Computed values

## the midpoint of the slip by 1/2[1-11] on (110) in a random bcc W0.917Re0.083 alloy, without segregation
RPBE on r2SCAN geometries results
remark: not checked against measurements
generalized stacking fault energy: 1547 mJ/m²

## Ti (titanium) in P6_3/mmc, No. 194, midpoint of the 1/3[1-100](0001) slip path, in a short simulation cell
r2SCAN results
remark: not checked against measurements; a lower, probably false magnetic state was set aside
generalized stacking fault energy: 427 mJ/m²

## GSF configuration at 50% of the 1/6[11-2] slip vector on (111) in a chemically disordered fcc Cu0.25Pd0.75 alloy, without solute segregation
r2SCAN results
remark: not checked against measurements
generalized stacking fault energy: 202 mJ/m²

## the midpoint of the slip by 1/6[11-2] on (111) in a random fcc Ag0.75Mg0.25 alloy, without segregation
PBEsol on r2SCAN geometries results
remark: not checked against measurements
generalized stacking fault energy: 95.5 mJ/m²

## body-centered cubic W0.833Ti0.167 random alloy midway through 1/2[1-11] slip on the (110) plane, without solute segregation
PBEsol on r2SCAN geometries results
remark: not checked against measurements
generalized stacking fault energy: 1686 mJ/m²

## GSF configuration at 50% of the 1/6[11-2] slip vector on (111) in a chemically disordered fcc Cu0.75Ag0.25 alloy, without solute segregation
r2SCAN results
remark: not checked against measurements
generalized stacking fault energy: 128 mJ/m²

## GSF configuration at 50% of the 1/6[11-2] slip vector on (111) in a chemically disordered fcc Au0.75Pd0.25 alloy, without solute segregation
PBEsol on r2SCAN geometries results
remark: not checked against measurements
generalized stacking fault energy: 150 mJ/m²

## W in Im-3m, midpoint of the slip by 1/2[1-11] on (110), in a short supercell
PBEsol on r2SCAN geometries results
remark: not checked against measurements
generalized stacking fault energy: 1829 mJ/m²

## the midpoint of the slip by 1/6[11-2] on (111) in a random fcc Cu0.5Pd0.5 alloy, without segregation
r2SCAN results
remark: not checked against measurements
generalized stacking fault energy: 171 mJ/m²

## disordered hcp Ru0.667Mo0.333 solid solution sheared by half of 1/3[1-100] across (0001), without solute segregation
RPBE on r2SCAN geometries results
remark: not checked against measurements
generalized stacking fault energy: 550 mJ/m²

## GSF configuration at 50% of the 1/6[11-2] slip vector on (111) in a chemically disordered fcc Cu0.75Pd0.25 alloy, without solute segregation
RPBE on r2SCAN geometries results
remark: not checked against measurements
generalized stacking fault energy: 145 mJ/m²

## GSF configuration at 50% of the 1/6[11-2] slip vector on (111) in a chemically disordered fcc Cu0.917Ge0.083 alloy, without solute segregation
PBEsol on r2SCAN geometries results
remark: not checked against measurements
generalized stacking fault energy: 144 mJ/m²